According to r²SCAN on HSE06 geometries, a magnesium–magnesium defect pair (Mg_{Si}–Mg_{Si}) in 4H-silicon carbide (4H polytype, charge +1, spin 5/2, on the hexagonal site of Si and the quasi-cubic site of Si, about Cs symmetry) has an integrated spin density summed over all C sites of 4.62 electrons, an integrated spin density summed over all Mg sites of 0.26 electrons and an integrated spin density summed over all Si sites of 0.12 electrons.